{"compound": "reaction RhCp(CO)2* → Rh(cyclo[CCHCHCHCH])(CO)2* + H* on Rh(211) precovered with 11.2 H per nm²", "system": "surface cell area 1.78 nm²", "method": "rev-vdW-DF2", "remark": "the barrier may be too low, as DFT didn't follow the whole path; DFT didn't follow the whole path; the saddle is mainly another motion than the bond's breaking", "r(C···H) of the scissile bond in the transition structure [angstrom]": 2.17, "TS imaginary mode frequency with a frozen slab (absolute value) [cm-1]": 246, "net atomic Bader charges summed over the adsorbate in the transition state [e]": -0.34, "ZPVE correction to the forward barrier height [eV]": -0.10}
{"compound": "elementary step CH₃OH* → CH₂OH* + H* on Ru(101̄5) precovered with 1.8 cyclopentadienyl groups per nm²", "system": "surface cell area 1.69 nm²", "method": "rev-vdW-DF2", "remark": "the barrier may be too high, as the path starts above the reactants' lowest state", "r(C···H) of the scissile bond in the transition structure [angstrom]": 1.44, "TS imaginary mode frequency with a frozen slab (absolute value) [cm-1]": 856, "net atomic Bader charges summed over the adsorbate in the transition state [e]": -0.17, "ZPVE correction to the forward barrier height [eV]": -0.16}